Calculated properties

We ran rVV10 on the neutral point defect V<sub>S</sub> (site 1 of 3) in Sn<sub>4</sub>S<sub>3</sub>Se<sub>4</sub>Te in Pm (24-atom cell, from the pure elements) and found that its formation energy is 1.20 eV.

When the neutral point defect La<sub>i</sub> in La<sub>2</sub>YNi in Pnma (32-atom cell, from the pure elements) is calculated with r²SCAN, the formation energy is 1.89 eV.

We ran r²SCAN on a neutral N vacancy in Ti5Al2C2N in R-3m (40-atom cell) and found that its density of states within about 0.4 eV of the Fermi level is 0.435 states/eV per atom.

When LaAl<sub>2</sub>Si<sub>2</sub> in Fmmm is calculated with HSE12s+SOC, the volume is 19.2 Å³/atom.

When Y<sub>2</sub>Pt(001) in Pnma (13.1 Å film) is calculated with PET-OMat-S (machine-learned potential), the surface energy is 0.79 J/m2.

We ran r2SCAN+D4 on As<sub>2</sub>Te<sub>2</sub>S in C2/m (remark: doubtful: it includes the strain energy of another functional's geometry) and found that its energy of mixing from As2Te3 and As2S3 in the C2/m structure is 53.05 meV/atom.

We ran GGA-PBEsol on the (110) surface of MgZr3Co2 in P4/mmm (6.5 Å film) and found that its surface energy is 1.42 J/m2.

We ran PBEsol+U+SOC on Cs2UBr6 (cesium hexabromouranate(IV)) in Fm-3m, #225 and found that its largest spin moment on one atom is 1.594 μB and its largest orbital moment on one atom, in size is 3.616 μB.

When the point defect Nb<sub>Cr</sub> in cubic Laves phase TaCr<sub>2</sub> (1 in 16) is calculated with r²SCAN, the substitution energy is 0.46 eV.

When NaLiSeO<sub>4</sub> in I-4 is calculated with HSE, the formation energy is -1.45 eV/atom.

We ran r2SCAN+D3(BJ) on a sheet of In3Ga3S2Te4 in Cm (1 layer) and found that its electron affinity is 3.95 eV.

We ran WC on the (110) surface of V8Ru in I4/mmm (12.6 Å film) and found that its work function is 4.40 eV.

We ran GGA-PBEsol on vanadium incorporated on the Ti sublattice in A15 Ti<sub>3</sub>Pd (1 in 24) and found that its density of states within about 0.4 eV of the Fermi level is 1.274 states/eV per atom.

When the (001) surface of LiPoO2Br in P21/m (14.4 Å film) is calculated with HSEsol, the electron affinity is 3.77 eV.

We ran r²SCAN on a (110)-oriented slab of Ba<sub>3</sub>Ca (about 14 Å thick, with La for the outermost Ba) and found that its work function is 2.82 eV.

We ran r²SCAN on Pt<sub>2</sub>PdGe<sub>4</sub>(10-11) in R-3m (10.2 Å film) and found that its mean distance to the nearest neighbour is 2.506 Å, its distance between the film's outermost nuclei is 8.611 Å and its shortest distance between two atoms is 2.461 Å.

We ran HSEsol on ScIn<sub>2</sub>N<sub>3</sub>(010) in Immm (4.6 Å film) and found that its electron affinity is 3.16 eV.

We ran GGA-PBEsol on CuPdAu7 in P312 and found that its formation energy is -0.03 eV/atom.

When K<sub>2</sub>PbSn<sub>2</sub>Se<sub>4</sub> in C2/m is calculated with r²SCAN, the formation energy is -0.83 eV/atom.

When Sn<sub>2</sub>Pb<sub>19</sub>S<sub>15</sub>Se<sub>6</sub> in Cm (far pair) is calculated with HISS (remark: doubtful: it includes the strain energy of another functional's geometry), the interaction energy of the pair (negative for attraction) is -0.008 eV.

When YIr<sub>5</sub> in P6/mmm is calculated with MACE-MPA-0 (machine-learned potential), the elastic constant C44 is 83.70 GPa, the highest zone-centre vibration of the computed cell is 192.4 cm⁻¹, the Poisson's ratio (Hill average) is 0.342, the longitudinal speed of sound in a polycrystal is 4.610 km/s, the transverse speed of sound in a polycrystal is 2.257 km/s and the elastic Debye temperature is 290.3 K.

We ran GGA-PBEsol on RhPtCu2 in R3m and found that its calculated band gap is 0.00 eV.

We ran r²SCAN on LiCuAl<sub>2</sub>Se<sub>4</sub> in I-42m and found that its elastic constant C44 is 31.35 GPa, its Poisson's ratio (Hill average) is 0.304, its longitudinal speed of sound in a polycrystal is 4.691 km/s, its transverse speed of sound in a polycrystal is 2.490 km/s and its elastic Debye temperature is 294.7 K.

We ran r²SCAN on Sc<sub>4</sub>Ir<sub>2</sub>Rh(0001) in R-3m (7.3 Å film) and found that its calculated band gap is 0.00 eV.

We ran PET-OMat-S+D3(BJ) (machine-learned potential) on the neutral point defect In<sub>Ga</sub> (site 3 of 3) in InGa<sub>6</sub>As<sub>7</sub> in I-4m2 (28-atom cell, from the pure elements) and found that its formation energy is 0.38 eV.

We ran GGA-PBEsol on CaLaS<sub>2</sub> in P4/mmm and found that its bulk modulus is 76 GPa.

When the point defect Pd<sub>Ir</sub> in CsBaIrH<sub>6</sub> in F-43m (1 in 8) is calculated with HSE, the calculated widest gap near the Fermi level is 3.094 eV, the net spin moment of the cell is 1 μB and the largest spin moment on one atom is 0.192 μB.

We ran r2SCAN+rVV10 on Cd<sub>2</sub>Zn<sub>3</sub>S<sub>4</sub>Se in Imm2 and found that its hole mass (harmonic mean over directions) is 0.405 m_e.

When Sr<sub>4</sub>CaBi<sub>2</sub>O<sub>2</sub> in P4/mmm is calculated with GGA-PBEsol, the volume is 27.4 Å³/atom.

We ran r²SCAN on the neutral point defect V<sub>Ru</sub> in RuAg<sub>2</sub>Zn<sub>5</sub> in Fmmm (32-atom cell) and found that its density of states within about 0.4 eV of the Fermi level is 0.328 states/eV per atom.

When Ga<sub>4</sub>BP<sub>4</sub>Sb(11-20) in R3m (7.6 Å film) is calculated with GGA-PBEsol, the calculated band gap is 0.40 eV.

When Ag<sub>2</sub>ClI in I-42d is calculated with r²SCAN, the elastic Debye temperature is 84.52 K.